First-principles data

| formula | case | theory | remark | log₁₀ of the rate coefficient in cm³ molecule⁻¹ s⁻¹ at 100 °C in the high-pressure limit | log₁₀ of the rate coefficient in cm³ molecule⁻¹ s⁻¹ at 200 °C in the high-pressure limit | log₁₀ of the rate coefficient in cm³ molecule⁻¹ s⁻¹ at 300 °C in the high-pressure limit | log₁₀ of the rate coefficient in cm³ molecule⁻¹ s⁻¹ at 400 °C in the high-pressure limit |
|---|---|---|---|---|---|---|---|
| insertion SiH(CH$_3$)$_3$(g) + GeH$_2$(g) → CH$_3$GeH$_2$SiH(CH$_3$)CH$_3$(g) | - | transition-state theory with Eckart tunneling on PBE0-D3(BJ)//ωB97X-D3(BJ) | the same calculation in ωB97M-V missed its lab check on rates; may be far slower at low pressure | -21.6 | -20.0 | -18.9 | -18.1 |
| gas-phase abstraction Cu(Me-amd) + Cl → Cu(CH$_3$NC(CH$_3$)NCH$_2$) + HCl | Me-amd: N,N'-dimethylacetamidinate | transition-state theory with Eckart tunneling on PW6B95-D3(BJ)//ωB97X-D3(BJ) | not checked against measurements; in ωB97M-V at 300 °C it's limited by collisions, so only an upper bound; overstated, as the saddle lies below the reactants; the pair may be trapped as a complex | -9.4 | -9.3 | -9.3 | -9.3 |